## SeSnSrTe [Pmm2, #25]
LAK results
remark: doubtful: it includes the strain energy of another functional's geometry
formation energy from the elements: -1.14 eV per atom

## Cu2Ga2Te3S [C2]
DFT-PBEsol results
formation energy from the elements: -0.31 eV per atom

## AlInTe3 [Cc, #9]
DFT-PBEsol results
formation energy from the elements: -0.32 eV per atom

## ScNbGe [P4/nmm]
MACE-MPA-0 (machine-learned potential) results
formation energy from the elements: -0.66 eV per atom

## CuIn2SnBi [P3m1]
PET-OMat-S (machine-learned potential) results
formation energy from the elements: 0.09 eV per atom

## LaPdZn2Si [Imm2]
DFT-PBEsol results
formation energy from the elements: -0.63 eV per atom

## C2SiTa2Zr [P63mc, #186]
MACE-MPA-0 (machine-learned potential) results
formation energy from the elements: -0.66 eV per atom

## half-Heusler RuSbTa
DFT-PBEsol results
formation energy from the elements: -0.36 eV per atom

## HfPt2S6 [C2/m]
DFT-r2SCAN results
remark: doubtful: it includes the strain energy of another functional's geometry
formation energy from the elements: -0.88 eV per atom

## CN3Ta2W2 [Pmm2, #25]
SCAN results
remark: doubtful: it includes the strain energy of another functional's geometry
formation energy from the elements: -0.53 eV per atom

## CoGeN2 [P63/mmc]
DFT-r2SCAN results
formation energy from the elements: 0.40 eV per atom

## RbKF2 [Fm-3m]
DFT-HSE06 results
formation energy from the elements: -2.66 eV per atom

## CoPTi4 [I422, #97]
TM results
remark: doubtful: it includes the strain energy of another functional's geometry
formation energy from the elements: -0.68 eV per atom

## C4NbTa2V [Cmmm, #65]
DFT-PBEsol results
formation energy from the elements: -0.61 eV per atom

## Sc3HfSn2N2 [P3m1]
DFT-PBEsol results
formation energy from the elements: -1.37 eV per atom

## Cl2CsIn [C2/c, #15]
DFT (LDA) results
formation energy from the elements: -1.51 eV per atom

## B4InScZr2 [Cmmm, #65]
DFT-HSE06 results
formation energy from the elements: 0.16 eV per atom

## HfZrSnTe6 [P312]
DFT-r2SCAN results
remark: doubtful: it includes the strain energy of another functional's geometry
formation energy from the elements: -0.68 eV per atom

## delafossite CuO2Y [R-3m, #166]
DFT (LDA) results
formation energy from the elements: -2.64 eV per atom

## Lu2Ni3Rh [R-3m, #166]
DFT-HSE06 results
formation energy from the elements: -0.54 eV per atom

## Pd5GeSi4 [P4/mmm]
TM results
remark: doubtful: it includes the strain energy of another functional's geometry
formation energy from the elements: -0.38 eV per atom

## BeCd2MgSSe3 [Pm, #6]
PET-OMAD-S (machine-learned potential) results
formation energy from the elements: -0.73 eV per atom

## Cd2HfO4 [Cmmm]
DFT-r2SCAN results
formation energy from the elements: -2.23 eV per atom

## BaPPd [P63/mmc, #194]
PET-OMAD-S (machine-learned potential) results
formation energy from the elements: -0.95 eV per atom